Computed values

potassium bromate (KBrO3) [R3m, rhombohedral] by HSE06@PBE → calculated lowest direct bandgap 4.862 eV
rock-salt scandium nitride [Fm-3m, cubic], +2% uniaxial deformation along [001], cell otherwise fixed by r2SCAN → strain energy E_s 5.472 meV/atom, uniaxial stress (tension positive) 7.384 GPa